Simulation summary

Co3FeGe (Cmcm, #63), (001) surface, 7.9 Å film; r2SCAN meta-GGA; average distance from each atom to its closest neighbor: 2.398 Å; slab thickness between the outermost nuclei: 6.324 Å; minimum interatomic distance: 2.368 Å
Co2Cu5 (I4/mmm, #139), (101) surface, 10.0 Å film; r2SCAN meta-GGA; average distance from each atom to its closest neighbor: 2.440 Å; slab thickness between the outermost nuclei: 9.475 Å; minimum interatomic distance: 2.326 Å
CrLi2NaO4 (I-42m, #121), (100) surface, 7.5 Å film; r2SCAN meta-GGA; average distance from each atom to its closest neighbor: 1.828 Å; slab thickness between the outermost nuclei: 6.890 Å; minimum interatomic distance: 1.652 Å
KCaAs (P4/nmm), (100) surface, 12.7 Å film; HSE06 hybrid DFT; average distance from each atom to its closest neighbor: 3.013 Å; slab thickness between the outermost nuclei: 10.27 Å; minimum interatomic distance: 2.813 Å
RhRu3 (Imm2, #44), (100) surface, 6.7 Å film; r2SCAN meta-GGA; average distance from each atom to its closest neighbor: 2.558 Å; slab thickness between the outermost nuclei: 5.263 Å; minimum interatomic distance: 2.518 Å
C4Hf2TiW (R3m, #160), (11-20) surface, 4.7 Å film; r2SCAN meta-GGA; average distance from each atom to its closest neighbor: 2.140 Å; slab thickness between the outermost nuclei: 3.233 Å; minimum interatomic distance: 2.042 Å
hafnium disilicide (P6_222, #180), (0001) surface, 11.3 Å film; r2SCAN meta-GGA; average distance from each atom to its closest neighbor: 2.605 Å; slab thickness between the outermost nuclei: 9.085 Å; minimum interatomic distance: 2.549 Å
GePt2Si2 (P2_1/m, #11), (010) surface, 7.2 Å film; DFT (PBEsol); average distance from each atom to its closest neighbor: 2.356 Å; slab thickness between the outermost nuclei: 5.568 Å; minimum interatomic distance: 2.314 Å
AlCr4V (P4/mmm, #123), (101) surface, 10.9 Å film; DFT (PBEsol); average distance from each atom to its closest neighbor: 2.357 Å; slab thickness between the outermost nuclei: 9.590 Å; minimum interatomic distance: 2.140 Å
NiSb2Tb (P4/nmm, #129), (100) surface, 6.4 Å film; DFT (PBEsol); average distance from each atom to its closest neighbor: 2.743 Å; slab thickness between the outermost nuclei: 4.585 Å; minimum interatomic distance: 2.431 Å
AuHfPd2 (P4/mmm, #123), (110) surface, 12.1 Å film; r2SCAN meta-GGA; average distance from each atom to its closest neighbor: 2.746 Å; slab thickness between the outermost nuclei: 9.988 Å; minimum interatomic distance: 2.680 Å
Pd7V5 (C2/m, #12), (100) surface, 4.1 Å film; r2SCAN meta-GGA; average distance from each atom to its closest neighbor: 2.604 Å; slab thickness between the outermost nuclei: 2.980 Å; minimum interatomic distance: 2.573 Å
InNbO4 (C2/m), (110) surface, 11.1 Å film; HSE06 hybrid DFT; average distance from each atom to its closest neighbor: 1.915 Å; slab thickness between the outermost nuclei: 10.05 Å; minimum interatomic distance: 1.789 Å
SiTi5 (R32, #155), (10-10) surface, 8.6 Å film; r2SCAN meta-GGA; average distance from each atom to its closest neighbor: 2.664 Å; slab thickness between the outermost nuclei: 7.447 Å; minimum interatomic distance: 2.580 Å
calcium metavanadate (C2/c, #15), (001) surface, 11.1 Å film; HSE06 hybrid DFT; average distance from each atom to its closest neighbor: 1.737 Å; slab thickness between the outermost nuclei: 10.76 Å; minimum interatomic distance: 1.618 Å
YbCoO3 (Pnma), (100) surface, 10.8 Å film; r2SCAN meta-GGA; average distance from each atom to its closest neighbor: 1.935 Å; slab thickness between the outermost nuclei: 9.922 Å; minimum interatomic distance: 1.827 Å
In4Se3S (Pm), sheet, 1 layer; HSE06+D3; average distance from each atom to its closest neighbor: 2.595 Å; thickness between the outermost atoms: 5.349 Å; lattice constant a: 3.984 Å; b-axis lattice constant: 6.898 Å
K2AgVS4 (Fddd), (010) surface, 16.1 Å film; HSE06 hybrid DFT; average distance from each atom to its closest neighbor: 2.446 Å; slab thickness between the outermost nuclei: 15.39 Å; minimum interatomic distance: 2.130 Å
Ag3Ga2, (0001) film, about 11 Å thick, with Sn for the outermost Ga; DFT (PBEsol) (remark: doubtful: the cells may differ in a second way, such as a distortion that only some of them made, so their differences needn't come from the stated change); average distance from each atom to its closest neighbor: 2.668 Å; thickness between the outermost atoms: 9.774 Å; nearest-neighbour distance from a substitution site to the rest of the slab: 2.706 Å
cobalt phosphosulphide (Pmn2_1, #31), (010) surface, 13.1 Å film; r2SCAN meta-GGA; average distance from each atom to its closest neighbor: 2.161 Å; slab thickness between the outermost nuclei: 12.82 Å; minimum interatomic distance: 2.093 Å
AgBiCl6Cs (C2, #5), (100) surface, 10.7 Å film; r2SCAN meta-GGA; average distance from each atom to its closest neighbor: 2.601 Å; slab thickness between the outermost nuclei: 9.583 Å; minimum interatomic distance: 2.340 Å
Al3As2Sb (P6_3mc, #186), (10-10) surface, 3.6 Å film; HSE06 hybrid DFT; average distance from each atom to its closest neighbor: 2.430 Å; slab thickness between the outermost nuclei: 2.413 Å; minimum interatomic distance: 2.391 Å
BaLa2O6Sn (P2_1/c, #14), (001) surface, 8.7 Å film; HSE06 hybrid DFT; average distance from each atom to its closest neighbor: 2.164 Å; slab thickness between the outermost nuclei: 8.065 Å; minimum interatomic distance: 2.008 Å
CGePb2 (R3m, #160), (11-20) surface, 4.0 Å film; r2SCAN meta-GGA; average distance from each atom to its closest neighbor: 2.338 Å; slab thickness between the outermost nuclei: 3.285 Å; minimum interatomic distance: 2.197 Å